{"formula": "C2H4-adsorbed hydroxylated m-ZrO2 (-111) surface, 4.5 bridging OH groups/nm²", "case": "coverage 0.75 per nm², intact", "xc": "r2SCAN+rVV10", "remark": "not checked against measurements", "adsorption energy E_ads (negative = exothermic) [eV]": -0.56}
{"formula": "adsorbed TiI4 on the Si0.5Ge0.5(100)-2×1 surface with singly H-terminated dimers (one H per dimer atom)", "case": "coverage 0.82 per nm², intact", "xc": "r2SCAN+rVV10", "remark": "one random arrangement of the alloy", "d_min(Ti_ads···H_surf), nonbonded [Å]": 3.20, "largest-magnitude change in I-Ti bond length on adsorption (signed) [Å]": 0.006}
{"formula": "reaction Ti(CH3)Cp2* → TiCp2* + CH3* on Al-terminated Al3Ti(110)", "xc": "harmonic transition-state theory on optB88-vdW//rev-vdW-DF2", "remark": "the same calculation in rev-vdW-DF2 missed its lab check on barriers; a bond is so stretched that an adsorbate may be little more than its pieces; only an estimate, as no saddle converged", "log10 of the reverse rate constant in s⁻¹ at 300 °C, per site at unit coverages": 10.9}
{"formula": "HCl adsorbed on the clean TiC(100) surface", "case": "coverage 0.82 per nm², reacted: split into Cl (on Ti) and H (on C), 1 Cl-H bond opened", "xc": "r2SCAN+rVV10", "shortest Cl-Ti bond length between adsorbate and surface [Å]": 2.53, "shortest H-C bond length between adsorbate and surface [Å]": 1.09}